Calculated properties

tetragonal CuInSe₂(101) covered by tetragonal Ba₂ZnN₂(110) by r2SCAN+rVV10 with HSE06 band edges => ΔE_v (Ba₂ZnN₂ relative to CuInSe₂) -0.165 eV, ΔE_c (Ba₂ZnN₂ relative to CuInSe₂) 0.277 eV
tetragonal SrTiN₂(001) on top of cubic Si(100) by r2SCAN+rVV10 => minimum interfacial distance 1.75 angstrom, dipole potential step across the interface -3.55 eV
Fm-3m Al(100) on Fd-3m MgIn2S4(100) by r2SCAN+rVV10 (remark: this method failed a lab check: work of separation) => work of separation 1.06 J m⁻²
bcc Li(110) on top of L10 NbIr(101), coincidence cell 2 by r2SCAN+rVV10 => work of separation 2.15 J m⁻², minimum interfacial distance 2.60 angstrom, CPD -1.03 eV